DFT results

Compound; Symmetry; System; Functional; Remark; Result
monoclinic Ca1 Fe1 La1 O6 Ta1; Pc; element: Fe; PBEsol+U+V; -; "mean U by linear response 7.51 eV; mean V to the ligands by linear response 0.92 eV; d share of the valence-band top by PBEsol+U+V 26 %"
GaNb3O9; Pmc21; -; r2SCAN, of the electrons alone, at long wavelengths; -; "birefringence 0.183; refractive index 2.261"
tetragonal In1 Ni6 Ta1; P4/mmm; -; r2SCAN, from the optical spectrum; -; plasma energy of the free electrons 2.37 eV
cubic B1 Li1 Si1; F-43m; start: r²SCAN; GW (G₀W₀@r2SCAN); -; calculated band gap 0.78 eV
Cu2MgSiTe4; I-42m; -; r2SCAN+rVV10 with independent particles and HSE06's gap, where absorption reaches 1 per μm; by direct transitions alone, 0.13 eV above the indirect gap; photon energy at which absorption reaches 1 per μm 1.69 eV
orthorhombic RbF·H2O; Pnma; -; G₀W₀@r2SCAN; -; calculated least direct gap by G0W0, before the exciton 9.96 eV
zinc-blende cadmium sulfide; -; -; a photodiode's simulation (drift-diffusion, with HSE06's gap and carriers and r2SCAN+rVV10's spectrum); -; quantum efficiency at 850 nm 0.00 %
orthorhombic Mg1 S2 Zn1; Pna21; -; Slack's formula on r2SCAN's elastic constants; -; lattice thermal conductivity at 300 K by Slack's formula 1.9 W/(m K)
orthorhombic Se1 Y2; Cmcm; -; DFT (r2SCAN); -; bulk modulus 62 GPa
monoclinic dicalcium ruthenate; P21/c; -; DFT (r2SCAN); -; formation energy -2.38 eV per atom
orthorhombic Be2 N3 P1; Cmc21; -; GW (G₀W₀@r2SCAN); -; calculated band gap 7.19 eV
rhombohedral Al1 Hg1 Sb1 Te1; R3m; -; Boltzmann equation in r2SCAN+rVV10; -; "share of the lattice thermal conductivity that is tunnelling between modes at 300 K by the Boltzmann equation in r2SCAN 4.00 %; ratio of the best direction's lattice thermal conductivity to the worst's at 300 K by the Boltzmann equation in r2SCAN 1.98; lattice thermal conductivity in its worst direction at 300 K by the Boltzmann equation in r2SCAN 1.00 W/(m K); mean width of the phonons, as a share of their frequency, at 300 K by the Boltzmann equation in r2SCAN 5.30 %; mean lattice thermal conductivity at 300 K by the Boltzmann equation in r2SCAN 1.66 W/(m K)"
rhombohedral N2 Pr1 Zr1; R-3m; -; r2SCAN with the coupling to phonons; -; Sommerfeld coefficient γ in r2SCAN, with any correction for spin-orbit coupling 3.70 mJ/(mol K²)
triclinic As2 Cu5 O10; P-1; -; r2SCAN+U; -; formation energy -1.08 eV per atom
trigonal S3 Sc2 Y1; P-3m1; -; DFT (r2SCAN); -; formation energy -2.15 eV per atom
Th3C2Br; P63/mmc; -; DFT (r2SCAN); -; volume 22.3 Å³ per atom
orthorhombic Al9 Ir3 Pr2; Cmcm; -; phonons alone in r2SCAN, at 300 K; -; mean free path of electrons at 300 K in r2SCAN 7.6 nm
Sr4SeS3; C2/m; -; derived from AMSET without the carriers' screening of phonons (r2SCAN's bands fitted to HSE06's, with spin-orbit coupling), and from the phonons' Boltzmann equation (r2SCAN+rVV10); -; peak figure of merit with electrons at 300 K for the calculated lattice 0.018
monoclinic Ca1 Cl1 Mn1 O2; C2/m; -; DFT (r2SCAN); -; "density 3.35 g/cm³; energy above competing phases 10 meV/atom; cohesive energy 5.02 eV/atom"
LaSnO; P4/nmm; -; DFT (r2SCAN); -; formation energy -2.36 eV per atom
KAg3Al2; Cmcm; -; DFT (r2SCAN); -; "shear modulus 25 GPa; Young's modulus 64 GPa"
α-strontium phosphate; -; temperature: 300; hybrid DFT (HSE06); -; "lattice thermal conductivity in its best direction at 300 K by the Boltzmann equation in HSE06 1.72 W/(m K); mean lattice thermal conductivity with one isotope of each element at 300 K by the Boltzmann equation in HSE06 1.50 W/(m K); share of the heat-carrying phonons' scattering that is by four-phonon collisions at 300 K by the Boltzmann equation in HSE06 28.4 %; free path beyond which half of the heat is carried at 300 K by the Boltzmann equation in HSE06 3.4 nm; lattice thermal conductivity along a at 300 K by the Boltzmann equation in HSE06 1.39 W/(m K); lattice thermal conductivity along b at 300 K by the Boltzmann equation in HSE06 1.39 W/(m K)"
tetragonal Ga2 S2 Te1; I41md; -; r2SCAN+rVV10; -; "Fröhlich coupling α of the electrons 0.67; binding of the electrons' large polaron 21.7 meV; mass of the electrons' large polaron 0.453 mₑ; mean energy of the longitudinal polar phonons 32 meV; static permittivity behind the polarons 8.6"
orthorhombic sodium chromate; Cmcm; (010) face, NM calculation; DFT (r2SCAN); -; ionization energy 7.09 eV